| formula | space group | system | method | result |
|---|---|---|---|---|
| TaRe₂C₂ | P-3m1 | - | DFT (r2SCAN) | bulk modulus 369 GPa |
| Y₂MgRuO₆ | P2₁/m | - | DFT (r2SCAN) | formation energy per atom -2.87 eV per atom |
| BaLaFe3O7 | Cmm2 | - | r2SCAN+U | calculated energy gap 2.90 eV |
| ZrTa₅C₂ | Pm | - | DFT (r2SCAN) | net magnetization 0.00 μ_B/atom |
| RbPbBi | Pnma | - | DFT (r2SCAN) | calculated energy gap 0.98 eV |
| Ca₂CuNiN₂ | P4₂/mnm | (001) slab | DFT (PBEsol) | work function Φ 1.92 eV |
| Sc16RuGa6Al8Si | Fm-3m | - | DFT (r2SCAN) | formation energy per atom -0.54 eV per atom |
| MgMn₂Pd₃ | C2/m | - | DFT (r2SCAN) | volume per atom 15.1 Å^3/atom |